DFT results

| crystal | method | formation energy [eV per atom] |
|---|---|---|
| L10 ZnPt | DFT (PBEsol) | -0.56 |